Computed values

compound	symmetry	method	calculated least direct gap [eV]	density [g/cm³]	measured
AlScO3	P6_3cm	DFT-HSE06	6.34	3.90	AlScO3 (perovskite, Pnma): density 4.28 g/cm³